Simulation summary

r²SCAN+U gives VOCl2 (Imm2) a degree of spin polarisation of a current flowing in the best direction of 0.0 %, a maximal altermagnetic spin-splitting energy of 0.00 eV and a mean altermagnetic band splitting of 0.000 eV.
DFT (r2SCAN) gives MnN (Cccm) a degree of spin polarisation of a current flowing in the best direction of 0.0 %, a maximal altermagnetic spin-splitting energy of 0.00 eV, a mean altermagnetic band splitting of 0.000 eV and an energy gain of the most stable altermagnetic configuration over the lowest non-altermagnetic one of -255.5 meV per magnetic atom.
r²SCAN+rVV10 gives MgMnS2 (Pmma) a degree of spin polarisation of a current flowing in the best direction of 0.0 %, a maximal altermagnetic spin-splitting energy of 0.00 eV, a mean altermagnetic band splitting of 0.000 eV and an energy gain of the most stable altermagnetic configuration over the lowest non-altermagnetic one of -2.6 meV per magnetic atom.
r²SCAN+U gives titanium(III) oxyfluoride (Pmn2$_{1}$, #31) a degree of spin polarisation of a current flowing in the best direction of 0.0 %, a maximal altermagnetic spin-splitting energy of 0.00 eV, a mean altermagnetic band splitting of 0.000 eV and an energy gain of the most stable altermagnetic configuration over the lowest non-altermagnetic one of -16.5 meV per magnetic atom.
DFT (r2SCAN) predicts that double perovskite OsLa$_{2}$NaO$_{6}$ has a degree of spin polarisation of a current flowing in the best direction of 0.0 %, a maximal altermagnetic spin-splitting energy of 0.00 eV, a mean altermagnetic band splitting of 0.000 eV and an energy gain of the most stable altermagnetic configuration over the lowest non-altermagnetic one of -0.6 meV per magnetic atom.
r²SCAN+U predicts that FeVO$_{4}$H (Cc, #9) has a degree of spin polarisation of a current flowing in the best direction of 0.0 %, a maximal altermagnetic spin-splitting energy of 0.00 eV, a mean altermagnetic band splitting of 0.000 eV and an energy gain of the most stable altermagnetic configuration over the lowest non-altermagnetic one of -3.4 meV per magnetic atom.
r²SCAN+U predicts that MoCrSr$_{2}$O$_{6}$ (C2/m, #12) has a degree of spin polarisation of a current flowing in the best direction of 0.0 %, a maximal altermagnetic spin-splitting energy of 0.00 eV and a mean altermagnetic band splitting of 0.000 eV.
r²SCAN+rVV10 gives Co$_{2}$TeO$_{6}$ (P4$_{2}$/mnm, #136) a degree of spin polarisation of a current flowing in the best direction of 0.0 %, a maximal altermagnetic spin-splitting energy of 0.00 eV and a mean altermagnetic band splitting of 0.000 eV.
r²SCAN+rVV10 gives cesium tetrabromocuprate (Pnma, #62) a degree of spin polarisation of a current flowing in the best direction of 0.0 %, a maximal altermagnetic spin-splitting energy of 0.00 eV, a mean altermagnetic band splitting of 0.000 eV and an energy gain of the most stable altermagnetic configuration over the lowest non-altermagnetic one of -0.7 meV per magnetic atom.
DFT (r2SCAN) predicts that BaAgRuO5 (Imma) has a degree of spin polarisation of a current flowing in the best direction of 0.0 %, a maximal altermagnetic spin-splitting energy of 0.00 eV, a mean altermagnetic band splitting of 0.000 eV and an energy gain of the most stable altermagnetic configuration over the lowest non-altermagnetic one of -42.6 meV per magnetic atom.
DFT (r2SCAN) predicts that montroseite vanadium oxyhydroxide has a degree of spin polarisation of a current flowing in the best direction of 0.0 %, a maximal altermagnetic spin-splitting energy of 0.00 eV, a mean altermagnetic band splitting of 0.000 eV and an energy gain of the most stable altermagnetic configuration over the lowest non-altermagnetic one of -115.5 meV per magnetic atom.
DFT (r2SCAN) predicts that brown-phase CuLa$_{2}$BaO$_{5}$ has a degree of spin polarisation of a current flowing in the best direction of 0.0 %, a maximal altermagnetic spin-splitting energy of 0.00 eV, a mean altermagnetic band splitting of 0.000 eV and an energy gain of the most stable altermagnetic configuration over the lowest non-altermagnetic one of -1.1 meV per magnetic atom.
DFT (r2SCAN) predicts that TiMnO$_{4}$ (I4$_{1}$md, #109) has a degree of spin polarisation of a current flowing in the best direction of 0.0 %, a maximal altermagnetic spin-splitting energy of 0.00 eV, a mean altermagnetic band splitting of 0.000 eV and an energy gain of the most stable altermagnetic configuration over the lowest non-altermagnetic one of -6.2 meV per magnetic atom.
DFT (r2SCAN) gives MnLi$_{2}$OSe (Imma, #74) a degree of spin polarisation of a current flowing in the best direction of 0.0 %, a maximal altermagnetic spin-splitting energy of 0.00 eV, a mean altermagnetic band splitting of 0.000 eV and an energy gain of the most stable altermagnetic configuration over the lowest non-altermagnetic one of -77.6 meV per magnetic atom.
DFT (r2SCAN) gives Ca2GdRuO6 (C2/m) a degree of spin polarisation of a current flowing in the best direction of 0.0 %, a maximal altermagnetic spin-splitting energy of 0.00 eV and a mean altermagnetic band splitting of 0.000 eV.
r²SCAN+U gives V2O(PO4) (I41/amd) a degree of spin polarisation of a current flowing in the best direction of 0.0 %, a maximal altermagnetic spin-splitting energy of 0.00 eV and a mean altermagnetic band splitting of 0.000 eV.
r²SCAN+U gives NiO(OH) (Pmn21) a degree of spin polarisation of a current flowing in the best direction of 0.0 %, a maximal altermagnetic spin-splitting energy of 0.00 eV, a mean altermagnetic band splitting of 0.000 eV and an energy gain of the most stable altermagnetic configuration over the lowest non-altermagnetic one of -221.1 meV per magnetic atom.
DFT (r2SCAN) predicts that MnNbH$_{7}$ (C2/c, #15) has a degree of spin polarisation of a current flowing in the best direction of 0.0 %, a maximal altermagnetic spin-splitting energy of 0.00 eV, a mean altermagnetic band splitting of 0.000 eV and an energy gain of the most stable altermagnetic configuration over the lowest non-altermagnetic one of -1.4 meV per magnetic atom.
r²SCAN+U+rVV10 predicts that MoVBr$_{6}$ (P4$_{2}$/m, #84) has a degree of spin polarisation of a current flowing in the best direction of 0.0 %, a maximal altermagnetic spin-splitting energy of 0.00 eV, a mean altermagnetic band splitting of 0.000 eV and an energy gain of the most stable altermagnetic configuration over the lowest non-altermagnetic one of -1.8 meV per magnetic atom.
r²SCAN+U+rVV10 gives potassium hexachloromanganate(II) (Im$\bar{3}$m, #229) a degree of spin polarisation of a current flowing in the best direction of 0.0 %, a maximal altermagnetic spin-splitting energy of 0.00 eV and a mean altermagnetic band splitting of 0.000 eV.
r²SCAN+U gives spinel manganese dioxide a degree of spin polarisation of a current flowing in the best direction of 0.0 %, a maximal altermagnetic spin-splitting energy of 0.00 eV, a mean altermagnetic band splitting of 0.000 eV and an energy gain of the most stable altermagnetic configuration over the lowest non-altermagnetic one of -22.8 meV per magnetic atom.
DFT (r2SCAN) gives Cu$_{2}$BaO$_{3}$ (P4$_{1}$2$_{1}$2, #92) a degree of spin polarisation of a current flowing in the best direction of 0.0 %, a maximal altermagnetic spin-splitting energy of 0.00 eV, a mean altermagnetic band splitting of 0.000 eV and an energy gain of the most stable altermagnetic configuration over the lowest non-altermagnetic one of -5.3 meV per magnetic atom.
r²SCAN+rVV10 gives CuF4 (Fdd2) a degree of spin polarisation of a current flowing in the best direction of 0.0 %, a maximal altermagnetic spin-splitting energy of 0.00 eV, a mean altermagnetic band splitting of 0.000 eV and an energy gain of the most stable altermagnetic configuration over the lowest non-altermagnetic one of -6.7 meV per magnetic atom.
DFT (r2SCAN) gives MgNiS4 (P21/c) a degree of spin polarisation of a current flowing in the best direction of 0.0 %, a maximal altermagnetic spin-splitting energy of 0.00 eV, a mean altermagnetic band splitting of 0.000 eV and an energy gain of the most stable altermagnetic configuration over the lowest non-altermagnetic one of -47.6 meV per magnetic atom.